DFT results

| Compound | Symmetry | Theory | Result |
|---|---|---|---|
| orthorhombic ZnV3O8 | Iba2, #45 | Boltzmann equation in r²SCAN+U | κC/(κP + κC) at room temperature (r2SCAN+U phonon BTE) 32.87 %; average frequency-normalised phonon broadening at room temperature from r2SCAN+U Boltzmann transport calculations 2.79 % |
| rock-salt MnO | Fm-3m | Boltzmann equation in r²SCAN+U | κC/(κP + κC) at room temperature (r2SCAN+U phonon BTE) 2.00 %; mean relative phonon linewidth at room temperature (r2SCAN+U) 4.2 % |
| Na2Cu5Si4O14 | P-1 | Boltzmann equation in r²SCAN+U | κC/(κP + κC) at room temperature (r2SCAN+U phonon BTE) 9.67 %; average frequency-normalised phonon broadening at room temperature from r2SCAN+U Boltzmann transport calculations 2.00 % |
| monoclinic Ca2TaMoO6 | P21/m, #11 | Boltzmann equation in r²SCAN+U | κC/(κP + κC) at room temperature (r2SCAN+U phonon BTE) 9.36 %; average frequency-normalised phonon broadening at room temperature from r2SCAN+U Boltzmann transport calculations 1.84 % |
| triclinic SrZnCo(PO4)2 | P-1, #2 | Boltzmann equation in r²SCAN+U | κC/(κP + κC) at room temperature (r2SCAN+U phonon BTE) 17.36 %; average frequency-normalised phonon broadening at room temperature from r2SCAN+U Boltzmann transport calculations 3.13 % |
| PbMn2O6 | P-31m | Boltzmann equation in r²SCAN+U | κC/(κP + κC) at room temperature (r2SCAN+U phonon BTE) 1.00 %; mean relative phonon linewidth at room temperature (r2SCAN+U) 0.8 % |
| Y2MnFeO6 | P21/c | Boltzmann equation in r²SCAN+U | κC/(κP + κC) at room temperature (r2SCAN+U phonon BTE) 14.99 %; average frequency-normalised phonon broadening at room temperature from r2SCAN+U Boltzmann transport calculations 2.88 % |
| LiV(HAsO4)(AsO4) | Pc | Boltzmann equation in r²SCAN+U | κC/(κP + κC) at room temperature (r2SCAN+U phonon BTE) 25.00 %; average frequency-normalised phonon broadening at room temperature from r2SCAN+U Boltzmann transport calculations 3.80 % |
| CrVMoO7 | P-1 | Boltzmann equation in r²SCAN+U | κC/(κP + κC) at room temperature (r2SCAN+U phonon BTE) 18.19 %; average frequency-normalised phonon broadening at room temperature from r2SCAN+U Boltzmann transport calculations 2.92 % |
| ordered inverse spinel manganese orthotitanate | - | Boltzmann equation in r²SCAN+U | κC/(κP + κC) at room temperature (r2SCAN+U phonon BTE) 10.00 %; average frequency-normalised phonon broadening at room temperature from r2SCAN+U Boltzmann transport calculations 3.10 % |
| orthorhombic copper germanate | - | Boltzmann equation in r²SCAN+U+rVV10 | κC/(κP + κC) at room temperature (r2SCAN+U phonon BTE) 2.00 %; average frequency-normalised phonon broadening at room temperature from r2SCAN+U Boltzmann transport calculations 1.90 % |